Within r2SCAN, UAl4 (space group I4/mmm) (no spin) is found to have a formation enthalpy of 0.07 eV per atom. Experimentally, UAl4 (Imma) has a formation enthalpy of -129.7 kJ/mol. radium barium zirconium oxide (Ra₂BaZrO₅) (space group P4mm) was studied in r2SCAN, where its formation enthalpy equals -3.14 eV per atom.